DFT-r2SCAN gives an ordered alloy with Se on 1 of 16 Ge sites in Ge (Fd-3m) (neutral Ge15Se cell of symmetry F-43m, in tension along [111], other stresses relaxed) a length of the most stretched Ge–Se bond at 0% tensile strain of 2.615 Å, a length of the most stretched Ge–Se bond at 1% tensile strain of 2.635 Å, a length of the most stretched Ge–Se bond at 2.5% tensile strain of 2.674 Å, a length of the most stretched Ge–Se bond at 5% tensile strain of 2.752 Å, a length of the most stretched Ge–Se bond at 7.5% tensile strain of 2.850 Å and a length of the most stretched Ge–Se bond at 10% tensile strain of 2.966 Å.